PBEsol predicts that Sn4Co2Pd in No. 12 (+1.6% biaxial strain parallel to (100), zero out-of-plane strain) has a DOS within ~0.2 eV of E_F of 0.683 states/eV per atom, a strain energy per atom of 7.922 meV/atom and a mean in-plane normal stress in the tension-positive convention of 4.114 GPa.

r2SCAN+rVV10 predicts that Sn3S2Te4 in No. 156 has a DOS within ~0.2 eV of E_F of 0.218 states/eV per atom.

PBEsol gives Sn2GePb in No. 187 (biaxially strained by -1.6% in the (10-10) plane) a DOS within ~0.2 eV of E_F of 0.194 states/eV per atom, a strain energy per atom of 4.315 meV/atom and a mean in-plane normal stress in the tension-positive convention of -1.236 GPa.

PBEsol gives Al3Cr in No. 139 (+2% [001] uniaxial strain) (remark: not the ground state) a DOS within ~0.2 eV of E_F of 0.451 states/eV per atom, a DOS spin polarization near E_F of 14.30 %, a highest spin magnetic moment among all atomic sites of 2.108 Bohr magnetons, a MAE per atom (> 0 for easy axis) of 0.009 meV/atom, a magnetocrystalline anisotropy energy density (positive for an easy axis) of 0.095 MJ/m³ and an orbital part of the moment on the most strongly magnetic element of -0.006 Bohr magnetons.

PBEsol predicts that Zn4Au5Hf in No. 123 (+2% biaxial strain parallel to (001), zero out-of-plane strain) has a DOS within ~0.2 eV of E_F of 0.399 states/eV per atom and a mean in-plane normal stress in the tension-positive convention of 5.233 GPa.

PBEsol predicts that SnRh2U2 in No. 127 (remark: doubtful: the average over energy may be far from the value at the Fermi level itself, and can even change the other way) has a DOS within ~0.2 eV of E_F of 2.261 states/eV per atom.

PBEsol gives Sr2CuPd3P4 in P-4m2 (+3% biaxial strain in the (001) plane, other dimensions held) (remark: doubtful) a DOS within ~0.2 eV of E_F of 0.394 states/eV per atom and a strain energy per atom of 21.30 meV/atom.

optB88-vdW predicts that In3AgAu3Sb2 in No. 119 has a DOS within ~0.2 eV of E_F of 0.297 states/eV per atom.

LDA predicts that Zn4GeSb3 in No. 221 (using the Au4GeSb3 cell parameters) has a DOS within ~0.2 eV of E_F of 0.488 states/eV per atom.

SOGGA predicts that Ni3PdSc4 in No. 166 (biaxially strained by -3% in the (0001) plane) has a DOS within ~0.2 eV of E_F of 0.660 states/eV per atom, a strain energy per atom of 19.22 meV/atom and a mean in-plane normal stress in the tension-positive convention of -6.507 GPa.

HSE06 predicts that Cu2Rh5 in No. 71 (-2.4% [001] uniaxial strain) has a DOS within ~0.2 eV of E_F of 0.791 states/eV per atom, a strain energy per atom of 6.968 meV/atom and a stress along the uniaxial loading direction (positive for tension) of -7.261 GPa.

optB88-vdW predicts that PtSnNbTe6 in No. 146 (biaxially strained by +2% in the (0001) plane) has a DOS within ~0.2 eV of E_F of 0.458 states/eV per atom.